Within r2SCAN ΔSCF on r2SCAN+rVV10 geometries, a surface Co atom (bonded to 9 Co, and to W of the adsorbate; 0.1 Å below the adsorbate-free surface's top heavy atom) beside the adsorbed product of the step WF6 → WF5* + F* on bare Co(0001) (coverage 1.19 per nm²) (remark: its lab check passed, but had no case like this; its calibration, in a metal, may not carry over; the product may have lower forms; about the mean of a spin-split line) is found to have a BE(Co 2p3/2) relative to the Fermi edge with single-line experimental calibration of 778.63 eV.